First-principles data

r2SCAN meta-GGA gives Gd on Hf's site in HfO2 (space group P42/nmc) (remark: this charge state isn't settled) a shortest Gd–O separation, defect charge +1 of 2.20 Å and an off-center displacement of Gd (charge state +1) of 0.05 Å.